Calculated properties

- HfO2 [Pca21], N on O's site next to a vacancy of O, charge 0, spin 1/2, on the O site with 3 Hf at a mean 2.10 Å and the O site with 4 Hf at a mean 2.18 Å, about C1 symmetry, nucleus: O with 3 Hf at 2.06 to 2.15 Å, 2.1 Å from the atom with the most spin: PBEsol on HSE06 geometries (remark: the electron may be partly the host's own) isotropic ¹⁷O hyperfine constant A_iso -9.95 MHz, axial component of the ¹⁷O hyperfine tensor, (A∥ − A_iso)/2 -2.82 MHz, ¹⁷O CQ 0.96 MHz, integrated spin magnetization in the atom's Voronoi volume 0.044 electrons
- alpha-quartz GeO2 [P3121], interstitial H atom (H_i), charge 0, spin 1/2, about C1 symmetry, nucleus: O with 2 Ge at 1.73 to 1.79 Å, 1.79 Å from the atom with the most spin: DD-PBE0 on HSE06 geometries (remark: this charge is never the stable one) isotropic ¹⁷O hyperfine constant A_iso -121 MHz, axial component of the ¹⁷O hyperfine tensor, (A∥ − A_iso)/2 -6.92 MHz, ¹⁷O CQ -8.05 MHz, integrated spin magnetization in the atom's Voronoi volume 0.053 electrons
- monoclinic ZrO2 [P21/c], C–vacancy complex (C_O–V_O), charge +1, spin 1/2, on the O site with 4 Zr at a mean 2.21 Å and the O site with 3 Zr at a mean 2.09 Å, about C1 symmetry, nucleus: O with 4 Zr at 2.16 to 2.27 Å, 2.62 Å from the atom with the most spin: DFT-HSE06 (remark: this charge is never the stable one) isotropic ¹⁷O hyperfine constant A_iso -22.3 MHz, axial component of the ¹⁷O hyperfine tensor, (A∥ − A_iso)/2 -8.78 MHz, integrated spin magnetization in the atom's Voronoi volume 0.058 electrons, PAW-sphere s spin population of the atom 0.003 electrons, PAW-sphere p spin population of the atom 0.042 electrons
- α-Al2O3 [R-3c], N dopant on an O site (N_O), charge 0, spin 1/2, about C2 symmetry, nucleus: O with 4 Al at 1.86 to 1.97 Å, 2.87 Å from the atom with the most spin, mean of 2 alike: DFT-HSE06 isotropic ¹⁷O hyperfine constant A_iso -3.40 MHz, axial component of the ¹⁷O hyperfine tensor, (A∥ − A_iso)/2 -2.40 MHz, ¹⁷O CQ 2.38 MHz, asymmetry parameter η 0.50, integrated spin magnetization in the atom's Voronoi volume 0.012 electrons, PAW-sphere s spin population of the atom 0.001 electrons